First-principles data

With r2SCAN, we obtain for ZrBa6O8 (space group Fm-3m, cubic) an integrated intensity of the strongest infrared band of 4600 km/mol per formula unit, a volume-normalised total infrared band strength of 37.55 km/mol per Å³, a strength of the most intense infrared absorption line normalised to the summed strength of all lines of 39 % and a highest Γ-point phonon frequency without LO–TO splitting of 544 cm⁻¹.
With r2SCAN+rVV10, we obtain for InBa2O4 (space group I4/mmm, tetragonal) a G of 46 GPa and a modulus of elasticity of 119 GPa.
Calculations on a (10-10) slab of hexagonal close-packed Ru with r2SCAN yield a work function Φ of 4.8 eV. Experimentally, the (10-10) surface of Ru (P63/mmc) has a work function of 4.6 eV (single crystal, (10-10) face, recommended from several methods).
Calculations on Rh2CaO4 (space group Pnma, orthorhombic) with a fit to the RPA's screening (on r2SCAN's bands) yield an inverse screening radius of 1.48 Å⁻¹.
With r2SCAN, we obtain for AgNi2Si4 (space group R-3m, rhombohedral) a r2SCAN λ⟨ω²⟩ with spin-orbit correction where applied of 214 meV² and a r2SCAN logarithmically averaged phonon energy ħω_log, with the spin-orbit coupling correction if any of 18.1 meV.
Calculations on WS2 (space group R3m, rhombohedral) with PBEsol, with HSE06's band energies yield an acoustic phonon contribution to electron resistivity (to the nearest 5%) of 55 %, an electron momentum relaxation time of 380 fs, an electron mobility along the highest-mobility axis (full matrix elements) of 1600 cm²/Vs, a magnitude of the thermoelectric power α for electron doping of 10¹⁸ cm⁻³ within that model of 430 μV/K, a DOS effective mass m*d of electrons with HSE06 band energies of 0.99 mₑ and a percentage of hole resistivity due to acoustic phonon scattering (rounded to the nearest 5%) of 80 %.
With r2SCAN, we obtain for In4AgSr (space group Cmcm, orthorhombic) a volume of 26 Å³/atom.
Calculations on Co4Fe5Ge (space group C2/m, monoclinic) with r2SCAN, from the optical spectrum yield a plasma frequency ωp of the free electrons of 4.88 eV.
With r2SCAN, we obtain for NiCoSr2Ge2N (space group Cm, monoclinic) a formation energy from the elements of -0.5 eV/atom.
With r2SCAN, we obtain for CuNb (space group Cmcm, orthorhombic) a lowest principal resistivity ρ_min at 300 K (phonon scattering only) of 18.53 μΩ cm.
Calculations on Al5Se8 (space group F-43m, cubic) with time-dependent r2SCAN yield an energy of the dominant peak in the electron energy-loss spectrum from time-dependent DFT of 18.5 eV.
Calculations on Hg3SeS2 (space group Cc, monoclinic) with r2SCAN yield a volume of 27 Å³/atom.
With r2SCAN, of the electrons alone, at long wavelengths, we obtain for YAlS3 (space group Ama2) a birefringence δ of 0.306 and a RI of 2.072.
Calculations on Nb3Ba4O10 (space group I4/mmm, tetragonal) with anisotropic Eliashberg theory in r2SCAN yield a superconducting transition temperature from anisotropic Eliashberg theory in r2SCAN, including any correction for spin-orbit coupling of 0.0 K.
With TASK, we obtain for Ag3PS4 (space group Pmn2_1, orthorhombic) a calculated TASK band gap indirectness (E_dir − Eg) of 0.00 eV.
Calculations on a (112) slab of In8NiSc2 (space group P4/mmm, tetragonal) (no spin) with r2SCAN yield a surface energy γ of 0.7 J/m^2.
Calculations on KCu2TaS4 (space group Ama2) with r2SCAN yield a total magnetic moment per atom of 0.0 μB per atom.
With r2SCAN, we obtain for Zn2Hf5N3 (space group R-3m) a volume of 15 Å³/atom.
With r2SCAN with the gap of HSE06, with independent particles, we obtain for corundum-type In2O3 an Im(ñ) of the film at 193 nm of 0.46 and an index of refraction of the film at 193 nm of 2.21.
Calculations on Tl2BeGeTe4 (space group I-42m) with r2SCAN+rVV10 yield a total magnetic moment per atom of 0.0 μB per atom.
With Boltzmann equation in r2SCAN, we obtain for GdNbO4 (space group C2/c) a proportion of the phonon thermal conductivity due to interband tunnelling at 300 K in r2SCAN of 8.30 % and a r2SCAN average phonon linewidth-to-frequency ratio at 300 K of 2.4 %.
With AMSET (on r2SCAN's bands), we obtain for AlZn2CuSe4 (space group I-42m, tetragonal) an electron mobility (μe) in the PD of 506.7 cm²/Vs and a mobility μp of holes in the photodiode material of 30.3 cm²/Vs.
With HSE06, we obtain for Zn2GeO4 (space group Pnma) a calculated bandgap energy of 4.0 eV. As measured, Zn2GeO4 (R-3) has a band gap of 4.68 eV.
Calculations on Fe2MoB4 (space group Immm, orthorhombic) with r2SCAN yield a formation energy from the elements of -0.3 eV/atom.
With r2SCAN, we obtain for the (110) surface of Zr4Ni3Rh (space group Pmm2) (no spin) a surface energy γ of 1.8 J/m^2.
Calculations on GaRu2Pa (space group P4/mmm, tetragonal) with r2SCAN yield a calculated density of 12.58 g/cm³, an E_hull (compound itself excluded from the hull) of -70 meV/atom, an atomization energy per atom of 6.09 eV/atom and a density of states at the Fermi level of 0.22 per eV per atom.
With Boltzmann equation in r2SCAN, we obtain for chalcopyrite CuGaTe2 (space group I-42d) (temperature: 300) an average κL at 300 K (BTE, r2SCAN) of 11.77 W/mK, a lowest directional κL at 300 K (r2SCAN) of 11.8 W/mK, a ratio of largest to smallest principal lattice thermal conductivity at 300 K from the phonon Boltzmann equation at the r²SCAN level of 1.00, a mean phonon Γ/ω at 300 K (r2SCAN BTE) of 1.00 % and an off-diagonal share of the lattice thermal conductivity at 300 K from r2SCAN Boltzmann transport of 1.00 %. In experiments on it, the thermal conductivity is 0.064 W/(cm K), or 6.4 W/(m K) (chalcopyrite).
Calculations on GaMg2PN4 (space group Pmn2_1, orthorhombic) (temperature: 300, mass of: Ga, mass: 27.0) with Boltzmann equation in r2SCAN, with Ga's mass set to 27 yield a wave-like tunneling fraction of the lattice thermal conductivity at 300 K from the Boltzmann transport equation in r2SCAN with the mass of one element altered of 0.52 %, a four-phonon scattering fraction for heat-carrying modes at 300 K from the Boltzmann transport equation with r2SCAN and an altered atomic mass for one element of 2.0 %, a phonon mean free path at 50% cumulative lattice thermal conductivity at 300 K (BTE, r2SCAN, one element's mass changed) of 162.4 nm, a κL along a at 300 K (BTE, r2SCAN, one element's mass modified) of 58.89 W/mK, a r2SCAN lattice thermal conductivity κ_lat in the b direction at 300 K from the Boltzmann transport equation with one element's mass altered of 42.26 W/mK and a lattice thermal conductivity along the c axis at 300 K (BTE, r2SCAN, one element's mass modified) of 62.43 W/mK.
With evGW0 from r2SCAN, we obtain for ordered MoSe0.5S1.5 (space group P2_1/m, monoclinic) an evGW0 direct band gap of 1.84 eV.
Calculations on Cd3In2S6 (space group R3) with r2SCAN+rVV10 yield a calculated density of 4.46 g/cm³, an E_hull (compound itself excluded from the hull) of 60 meV/atom and an atomization energy per atom of 3.27 eV/atom.
With r2SCAN+rVV10, we obtain for Bi2Ba5O2 (space group P4/mmm, tetragonal) a G of 17 GPa and a modulus of elasticity of 46 GPa.
Calculations on Bi2SrO6 (space group P-31m, trigonal) with r2SCAN yield a formation energy from the elements of -1.5 eV/atom.